r²SCAN, for the best-conducting or the mean polarisation predicts that tetragonal V$_{5}$S$_{4}$ (space group I4/m, no. 87) has an energy of the lowest plasmon for the best-conducting or the mean polarisation of 23.16 eV.

r²SCAN+rVV10 gives orthorhombic Cs$_{3}$BAs$_{2}$ (space group Immm, no. 71) an energy of formation of -0.5 eV/atom.

at 0 K, r²SCAN predicts that monoclinic LiBeBO$_{3}$ (space group Cc, no. 9) has a largest clamped Pockels coefficient r of 1.57 pm/V, a clamped n³r in the best direction of 7.1 pm/V and a largest clamped n³r over the permittivity along the field of 0.68 pm/V.

DD-r²SCANH with spin-orbit coupling predicts that orthorhombic RaBiO$_{2}$Br (space group Cmcm, no. 63) has a computed band gap of 4.8 eV.